DFT results

formula  space group  case  method  remark  net moment [μB per atom]
CrCuSr$_{2}$O$_{3}$S  Pmmn  90-degree spiral spin configuration  PBEsol  -  0.00
iron(II) sulfide  P$\bar{6}$m2  at 3 GPa  r2SCAN  not the ground state  1.90
RuCo$_{3}$Ir  R3m  -  LDA  -  0.69
Sn$_{2}$VSe$_{6}$  C2/m  uniaxial strain ε = +2% along [010]  r2SCAN+D3(BJ)  doubtful: the k-mesh, or the interpolation on it, may be too coarse  0.13
V$_{2}$MgO$_{5}$  Cmcm  shear strain of +2.25% between the [001] and [100] directions  PBEsol  -  0.25
ZrNbMn4  F-43m  spins parallel  PBEsol  -  0.47
Pt2PdNi4  R3m  spins ferromagnetic  HSEsol  -  0.65
NiPtPdMn  Pmmm  lattice fixed to that of MnCoPtNi  PBEsol  doubtful  1.06